Task: estimate the rev-vdW-DF2 result for La2SbI2 (R-3m).
Answer: net moment 0.0 μB/atom